Relaxed structures from a DFT study of N on As's site at the As core of the 90° Shockley partial in GaAs (F-43m)

They can include metastable forms and reference structures, such as a clean host or a free molecule. Learned potentials proposed many of the starting structures, and made any amorphous part.

The defect in the dipole's cell (As287Ga288N), relaxed in r2SCAN:
576
Lattice="19.6274 -19.6999 0.0151 21.968 19.6999 -0.0305 0 0 16.0337" pbc="T T T"
Ga 22.723 -15.998 0.009
As 15.679 -13.533 0.01
As 22.624 -13.54 0.006
Ga 18.002 -12.71 0.011
As 10.967 -10.253 0.023
As 17.968 -10.249 0.007
Ga 20.29 -9.432 0.005
As 20.324 -6.972 0.006
As 27.203 -6.986 -0.002
Ga 29.508 -6.202 0.017
Ga 8.58 -6.122 0.02
Ga 15.7 -6.137 0
Ga 22.642 -6.147 0.002
As 8.492 -3.666 0.017
As 22.765 -3.684 0.001
As 29.563 -3.743 0.012
Ga 3.803 -2.876 0.015
Ga 18.191 -2.86 0.001
Ga 25.083 -2.85 -0.007
As 18.536 -0.413 0.002
Ga 1.103 0.41 0.02
As 35.445 2.823 0.003
As 21.142 2.894 -0.002
As 14.366 3 -0.008
Ga 37.757 3.709 -0.013
Ga 16.648 3.753 0.002
Ga 23.449 3.781 0.031
As 30.595 6.107 0.032
As 16.718 6.186 0.008
Ga 19.007 6.997 0.012
Ga 25.896 6.989 -0.003
Ga 32.933 6.958 0
As 12.144 9.408 -0.015
Ga 14.443 10.2 0.025
Ga 28.198 10.26 0.046
As 21.314 12.62 0.048
As 28.225 12.718 -0.004
Ga 16.694 13.456 -0.001
Ga 23.572 13.536 -0.001
As 23.468 15.99 -0.021
Ga 18.854 16.786 -0.021
As 3.443 -0.423 0.077
Ga 7.902 0.388 0.061
Ga 30.584 3.622 0.085
As 23.549 6.263 0.052
As 19.122 9.433 0.059
As 25.839 9.439 0.055
As 14.409 12.64 0.069
Ga 31.874 -3.018 0.215
Ga 13.891 0.619 0.269
Ga 21.497 10.13 0.306
As 32.431 -0.628 0.724
Ga 11.645 0.605 1.301
As 34.725 -0.62 1.742
Ga 12.173 -6.049 1.942
As 12.24 -3.566 1.85
As 28.791 -0.471 1.948
Ga 24.323 0.448 1.932
As 10.973 2.929 1.894
Ga 8.706 7.009 1.944
As 16.981 -16.821 2.011
Ga 19.287 -15.988 2.015
As 19.17 -13.535 2.012
As 26.047 -13.507 1.987
Ga 14.47 -12.744 2.016
Ga 21.477 -12.715 2.009
As 14.461 -10.262 2.009
As 21.441 -10.258 2.006
As 28.312 -10.258 1.988
Ga 30.625 -9.511 2
Ga 9.799 -9.389 2.029
Ga 16.798 -9.432 2.014
Ga 23.744 -9.431 2.006
As 30.608 -7.083 2.007
As 16.839 -6.963 2.018
As 23.77 -6.977 2.005
As 9.82 -6.899 2.016
Ga 26.075 -6.168 2
Ga 19.177 -6.148 2.011
As 4.993 -3.713 2.026
As 19.306 -3.686 2.016
As 26.166 -3.709 1.997
Ga 35.108 -3.04 2.008
Ga 28.471 -2.93 2.012
Ga 14.688 -2.8 1.978
Ga 21.643 -2.849 2.001
As 21.973 -0.398 1.984
Ga 17.514 0.438 2.031
Ga 39.271 0.425 1.971
As 4.237 2.869 1.998
As 17.749 2.905 2.004
As 24.634 2.899 1.987
Ga 34.155 3.572 2.008
Ga 27.009 3.686 1.997
Ga 6.492 3.75 1.959
Ga 13.215 3.818 1.968
Ga 20.059 3.766 2.003
As 34.099 6.073 1.995
As 13.273 6.236 2
As 20.199 6.249 2.003
As 27.075 6.151 2
Ga 29.423 6.942 2.041
Ga 15.577 6.981 2.009
Ga 22.442 7.377 2.001
As 15.591 9.416 2.026
N 22.464 9.445 2.001
As 29.439 9.428 2.014
Ga 24.414 10.144 2.001
Ga 17.883 10.224 2.008
As 24.689 12.641 1.995
As 17.844 12.677 2.007
Ga 20.133 13.514 1.996
Ga 27.028 13.508 2.001
As 20.007 15.966 1.983
Ga 22.283 16.812 1.98
As 21.956 19.269 1.985
Ga 32.893 -6.307 2.115
Ga 7.321 -2.819 2.063
As 15.222 -0.387 2.059
Ga 4.64 0.418 2.064
As 31.707 2.773 2.138
As 32.856 -3.875 2.24
As 7.017 -0.358 2.201
Ga 31.036 0.398 2.453
As 11.757 -0.363 3.631
Ga 21.488 10.12 3.695
Ga 11.187 -2.752 3.91
As 38.077 -0.44 3.914
Ga 27.647 0.413 3.902
Ga 35.695 0.41 3.88
Ga 9.859 3.798 3.922
As 9.848 6.231 3.941
As 23.562 6.266 3.945
As 25.861 9.458 3.944
As 21.305 12.609 3.943
As 20.439 -16.828 4.018
Ga 22.732 -15.997 4.02
As 15.675 -13.544 4.015
As 22.62 -13.545 4.014
Ga 18 -12.719 4.014
Ga 24.912 -12.722 4.007
As 10.968 -10.262 4.024
As 17.97 -10.259 4.013
As 24.869 -10.274 4.008
Ga 27.165 -9.477 3.998
Ga 13.295 -9.387 4.004
Ga 20.291 -9.439 4.011
As 20.328 -6.98 4.01
As 27.159 -7.041 4.005
As 13.319 -6.898 3.982
Ga 29.47 -6.334 4.012
Ga 15.677 -6.106 4.019
Ga 22.641 -6.148 4.007
Ga 8.658 -6.008 4.023
As 29.461 -3.918 4.001
As 36.239 -3.775 4.03
As 22.761 -3.691 4.002
As 15.778 -3.639 4.029
As 8.688 -3.501 4.028
Ga 3.777 -2.887 4.018
Ga 25.074 -2.863 3.998
Ga 18.161 -2.841 4.015
As 3.439 -0.43 4.017
As 25.345 -0.406 3.971
Ga 1.124 0.416 3.995
Ga 14.057 0.397 4.045
Ga 20.873 0.438 4.018
As 28.146 2.836 4.024
As 14.292 2.87 3.954
As 21.156 2.895 4.001
As 35.415 2.854 3.996
As 7.575 2.991 3.986
Ga 16.587 3.686 3.998
Ga 37.754 3.697 3.978
Ga 23.463 3.777 3.959
As 16.689 6.139 4.008
Ga 32.935 6.944 4.007
Ga 12.14 7.014 4.002
Ga 18.984 6.968 3.99
Ga 25.909 7.001 4.006
As 12.139 9.442 4.01
As 19.111 9.41 3.951
Ga 14.452 10.189 4.038
Ga 28.227 10.3 3.974
As 28.284 12.777 3.996
Ga 16.695 13.474 4.011
Ga 23.562 13.526 3.985
As 23.45 15.978 3.986
Ga 18.856 16.805 3.98
As 18.526 -0.395 4.073
Ga 30.568 3.613 4.133
As 30.59 6.099 4.072
As 14.427 12.619 4.078
Ga 31.671 -3.045 4.244
Ga 8.067 0.598 4.285
As 31.155 -0.64 4.771
Ga 10.308 0.597 5.324
As 28.851 -0.618 5.762
As 34.778 -0.486 5.927
Ga 39.25 0.414 5.928
As 10.944 2.921 5.903
As 22.467 9.436 5.907
As 16.959 -16.829 6.016
Ga 19.272 -15.999 6.02
As 19.161 -13.542 6.022
As 26.047 -13.505 6.024
Ga 14.506 -12.703 6.019
Ga 21.47 -12.723 6.02
As 21.432 -10.266 6.018
As 28.315 -10.258 6.003
As 14.478 -10.235 6.005
Ga 30.62 -9.486 6.03
Ga 9.784 -9.394 6.017
Ga 16.812 -9.422 6.014
Ga 23.736 -9.441 6.011
As 30.608 -7.055 6.039
As 16.852 -6.962 6.009
As 23.756 -6.989 6.013
As 9.815 -6.904 6.025
Ga 26.061 -6.197 6.012
Ga 12.166 -6.053 6.005
Ga 19.186 -6.147 6.012
As 4.995 -3.703 6.014
As 19.317 -3.69 6.007
As 26.127 -3.748 6.011
As 12.223 -3.566 6.003
Ga 28.427 -3.023 5.986
Ga 35.082 -2.951 6.017
Ga 21.652 -2.852 6.006
Ga 7.301 -2.815 6.013
As 21.987 -0.402 6.013
Ga 24.297 0.476 5.983
As 4.235 2.874 6.012
As 17.699 2.868 6.01
As 24.601 2.933 5.981
Ga 13.236 3.712 5.967
Ga 20.012 3.701 6.005
Ga 26.967 3.71 5.996
Ga 34.234 3.688 6.039
Ga 6.501 3.752 6.016
As 13.266 6.163 5.988
As 20.129 6.156 6
As 27.069 6.168 6.01
As 34.151 6.151 6.011
Ga 8.712 7.001 5.963
Ga 15.565 6.958 6.013
Ga 22.443 6.989 5.999
Ga 29.41 6.978 6.044
As 15.628 9.399 6.017
As 29.409 9.453 5.997
Ga 17.942 10.214 5.974
Ga 24.775 10.243 6
As 17.851 12.655 5.998
As 24.743 12.707 5.991
Ga 20.144 13.462 5.965
Ga 27.053 13.543 5.998
As 20.02 15.939 5.97
Ga 22.286 16.816 5.988
As 21.972 19.277 5.965
Ga 32.905 -6.295 6.092
Ga 14.638 -2.779 6.055
As 6.748 -0.404 6.095
Ga 4.468 0.41 6.053
Ga 17.326 0.423 6.071
As 32.869 -3.861 6.173
As 14.932 -0.33 6.196
As 31.906 2.823 6.153
Ga 32.552 0.44 6.462
As 10.198 -0.387 7.636
Ga 10.811 -2.775 7.912
As 25.497 -0.395 7.929
Ga 27.894 0.426 7.895
Ga 35.936 0.38 7.882
Ga 9.877 3.77 7.923
As 20.432 -16.829 8.026
Ga 22.724 -15.998 8.026
As 15.677 -13.534 8.027
As 22.625 -13.539 8.024
Ga 18 -12.71 8.028
Ga 24.909 -12.679 8.016
As 10.959 -10.251 8.029
As 17.965 -10.249 8.025
As 24.885 -10.233 8.017
Ga 13.299 -9.416 8.01
Ga 20.288 -9.432 8.022
Ga 27.191 -9.434 8.008
As 20.323 -6.971 8.022
As 27.204 -6.983 8.018
As 13.347 -6.943 7.988
Ga 29.51 -6.201 8.037
Ga 8.588 -6.115 8.033
Ga 15.698 -6.139 8.016
Ga 22.641 -6.145 8.018
As 36.235 -3.807 8.001
As 8.5 -3.659 8.033
As 15.829 -3.683 8.01
As 22.763 -3.682 8.015
As 29.564 -3.742 8.03
Ga 3.809 -2.866 8.031
Ga 18.189 -2.865 8.016
Ga 25.079 -2.843 8.005
As 38.231 -0.459 7.961
As 18.535 -0.421 8.017
Ga 1.104 0.411 8.037
Ga 20.853 0.429 7.999
As 35.445 2.819 8.021
As 7.633 2.879 7.998
As 21.141 2.878 8.011
As 28.178 2.865 7.979
As 14.361 2.999 8.006
Ga 16.643 3.75 8.015
Ga 23.468 3.722 8.008
Ga 37.756 3.707 8.005
As 30.594 6.11 8.044
As 9.848 6.206 7.96
As 16.716 6.184 8.02
As 23.578 6.174 8.013
Ga 12.148 6.977 7.99
Ga 19.011 6.985 8.009
Ga 25.908 6.98 8.019
Ga 32.932 6.96 8.015
As 12.161 9.409 7.996
As 19.039 9.431 8.012
As 25.938 9.439 8.015
Ga 14.467 10.197 8.028
Ga 21.328 10.26 7.963
Ga 28.261 10.262 8.024
As 21.291 12.71 8
As 28.24 12.726 8.009
Ga 16.702 13.451 8.002
Ga 23.591 13.539 7.999
As 23.474 15.994 7.993
Ga 18.862 16.768 7.983
As 3.446 -0.416 8.094
Ga 7.908 0.397 8.074
Ga 30.58 3.624 8.099
As 14.417 12.636 8.081
Ga 31.876 -3.02 8.235
Ga 13.889 0.617 8.285
As 32.433 -0.63 8.744
Ga 11.644 0.608 9.319
As 34.729 -0.625 9.76
As 12.238 -3.568 9.868
Ga 24.324 0.44 9.95
As 10.972 2.931 9.911
As 16.981 -16.828 10.027
Ga 19.286 -15.99 10.032
As 19.169 -13.536 10.028
As 26.051 -13.504 10.004
Ga 14.467 -12.744 10.032
Ga 21.477 -12.715 10.026
As 14.452 -10.261 10.025
As 21.44 -10.258 10.023
As 28.326 -10.255 10.005
Ga 30.643 -9.512 10.017
Ga 9.806 -9.388 10.046
Ga 16.792 -9.433 10.031
Ga 23.744 -9.429 10.023
As 30.616 -7.083 10.024
As 16.835 -6.964 10.035
As 23.769 -6.974 10.022
As 9.822 -6.896 10.033
Ga 26.073 -6.161 10.017
Ga 19.174 -6.15 10.028
Ga 12.172 -6.049 9.96
As 5.023 -3.669 10.043
As 19.304 -3.689 10.033
As 26.161 -3.698 10.014
Ga 35.116 -3.046 10.024
Ga 21.641 -2.851 10.018
Ga 28.469 -2.926 10.029
Ga 14.683 -2.808 9.995
As 28.787 -0.468 9.964
As 21.971 -0.402 10.001
Ga 17.501 0.412 10.048
Ga 39.272 0.415 9.987
As 4.24 2.873 10.015
As 17.718 2.869 10.02
As 24.632 2.886 10.003
Ga 34.153 3.572 10.025
Ga 20.019 3.701 10.02
Ga 27.006 3.676 10.014
Ga 6.496 3.754 9.976
Ga 13.215 3.818 9.985
As 27.085 6.144 10.017
As 34.095 6.074 10.011
As 13.277 6.237 10.017
As 20.13 6.155 10.019
Ga 8.711 7.011 9.961
Ga 15.583 6.98 10.026
Ga 22.434 6.997 10.019
As 15.601 9.415 10.042
As 29.452 9.434 10.031
As 22.467 9.451 10.018
Ga 17.89 10.235 10.025
Ga 24.78 10.272 10.018
As 17.841 12.68 10.024
As 24.76 12.732 10.012
Ga 20.125 13.509 10.013
Ga 27.077 13.57 10.018
As 20.012 15.962 10
Ga 22.289 16.809 9.997
As 21.959 19.266 10.001
Ga 32.904 -6.312 10.132
Ga 7.343 -2.791 10.08
As 15.211 -0.399 10.076
Ga 4.648 0.423 10.081
Ga 29.431 6.948 10.058
As 7.031 -0.338 10.219
As 31.702 2.776 10.154
As 32.862 -3.879 10.256
Ga 31.033 0.399 10.469
As 11.755 -0.361 11.65
Ga 11.19 -2.75 11.93
As 38.082 -0.451 11.935
Ga 27.644 0.414 11.922
Ga 35.7 0.405 11.898
Ga 9.862 3.8 11.941
As 20.44 -16.827 12.034
Ga 22.733 -15.996 12.037
As 15.674 -13.546 12.03
As 22.621 -13.544 12.03
Ga 17.998 -12.719 12.03
Ga 24.913 -12.721 12.023
As 17.967 -10.259 12.028
As 24.872 -10.273 12.022
Ga 27.169 -9.475 12.011
Ga 13.289 -9.388 12.026
Ga 20.289 -9.439 12.027
As 20.326 -6.979 12.027
As 27.161 -7.038 12.019
As 13.316 -6.899 12.001
Ga 29.473 -6.334 12.026
Ga 15.675 -6.109 12.038
Ga 22.64 -6.146 12.024
Ga 8.666 -6.001 12.044
As 29.462 -3.917 12.015
As 22.759 -3.688 12.021
As 15.775 -3.642 12.047
As 8.696 -3.494 12.048
Ga 3.783 -2.878 12.036
Ga 25.071 -2.855 12.019
Ga 18.159 -2.846 12.034
As 3.442 -0.423 12.033
As 25.339 -0.396 12
Ga 1.125 0.416 12.012
Ga 20.871 0.428 12.04
As 28.141 2.837 12.045
As 14.287 2.869 11.973
As 21.154 2.879 12.021
As 35.415 2.85 12.011
As 7.577 2.999 12.006
Ga 16.582 3.682 12.019
Ga 23.482 3.717 12.014
Ga 37.754 3.695 11.993
As 16.687 6.136 12.03
As 9.853 6.234 11.958
As 23.593 6.176 12.017
Ga 32.933 6.946 12.026
Ga 12.145 7.015 12.02
Ga 18.987 6.955 12.028
Ga 25.923 6.993 12.018
As 12.157 9.443 12.032
As 19.026 9.406 12.031
As 25.961 9.46 12.019
Ga 28.289 10.302 12.03
As 21.281 12.696 12.024
As 28.3 12.786 12.018
Ga 16.703 13.47 12.041
Ga 23.58 13.528 12.019
As 23.457 15.981 12.005
Ga 18.864 16.787 12.01
As 10.96 -10.261 12.051
As 36.243 -3.78 12.052
As 18.524 -0.403 12.092
Ga 14.054 0.395 12.063
As 30.589 6.102 12.093
Ga 14.476 10.187 12.069
Ga 21.317 10.246 12.07
As 14.435 12.616 12.1
Ga 30.564 3.616 12.152
Ga 31.672 -3.046 12.258
Ga 8.07 0.608 12.306
As 31.155 -0.64 12.785
Ga 10.309 0.598 13.345
As 28.851 -0.619 13.778
As 34.778 -0.486 13.944
Ga 39.251 0.414 13.945
As 10.945 2.922 13.923
As 16.959 -16.829 14.032
Ga 19.272 -15.999 14.036
As 19.161 -13.542 14.038
As 26.047 -13.505 14.042
Ga 14.506 -12.703 14.035
Ga 21.47 -12.723 14.036
As 21.432 -10.266 14.033
As 28.316 -10.258 14.016
As 14.478 -10.235 14.023
Ga 30.62 -9.486 14.045
Ga 16.812 -9.423 14.032
Ga 23.736 -9.441 14.025
As 16.852 -6.962 14.027
As 23.756 -6.989 14.029
As 9.815 -6.904 14.048
Ga 26.061 -6.197 14.026
Ga 12.166 -6.054 14.026
Ga 19.186 -6.147 14.03
As 4.994 -3.703 14.032
As 19.317 -3.69 14.027
As 26.127 -3.748 14.027
As 12.223 -3.566 14.023
Ga 28.427 -3.024 14.001
Ga 35.082 -2.951 14.036
Ga 21.652 -2.852 14.028
Ga 7.3 -2.814 14.03
As 21.987 -0.402 14.038
Ga 24.297 0.476 14.028
As 4.234 2.874 14.03
As 17.699 2.868 14.028
Ga 13.237 3.712 13.988
Ga 20.013 3.7 14.02
Ga 26.967 3.71 14.023
Ga 6.5 3.753 14.036
As 13.266 6.163 14.009
As 20.129 6.156 14.034
As 27.069 6.168 14.033
As 34.151 6.152 14.028
Ga 8.712 7.001 13.979
Ga 15.565 6.958 14.037
Ga 22.444 6.989 14.026
Ga 24.774 10.243 14.027
As 17.852 12.655 14.039
As 24.743 12.707 14.024
Ga 27.053 13.543 14.013
As 20.02 15.939 14.025
Ga 22.286 16.815 14.008
As 21.973 19.276 13.981
Ga 9.784 -9.394 14.059
As 30.608 -7.055 14.054
Ga 32.905 -6.295 14.11
Ga 14.637 -2.78 14.073
As 6.748 -0.404 14.109
Ga 4.468 0.41 14.073
Ga 17.326 0.423 14.087
As 24.6 2.933 14.052
Ga 34.234 3.688 14.054
Ga 29.41 6.978 14.07
As 15.628 9.399 14.076
As 22.466 9.436 14.124
As 29.409 9.453 14.065
Ga 17.942 10.215 14.065
Ga 20.145 13.461 14.057
As 32.869 -3.861 14.189
As 14.932 -0.33 14.214
As 31.906 2.824 14.169
Ga 32.551 0.441 14.475
As 10.195 -0.391 15.655
Ga 10.807 -2.778 15.931
Ga 27.899 0.425 15.915
Ga 35.932 0.385 15.899
Ga 9.874 3.767 15.942
As 20.431 -16.829 16.043
Ga 24.908 -12.68 16.033
As 24.882 -10.234 16.032
Ga 13.305 -9.415 16.031
Ga 27.188 -9.436 16.021
As 13.35 -6.943 16.007
As 36.23 -3.802 16.023
As 15.831 -3.68 16.028
As 25.504 -0.405 15.957
As 38.228 -0.447 15.981
Ga 20.854 0.44 16.021
As 7.63 2.873 16.017
As 28.182 2.864 16
As 9.843 6.203 15.978
Ga 12.142 6.977 16.008
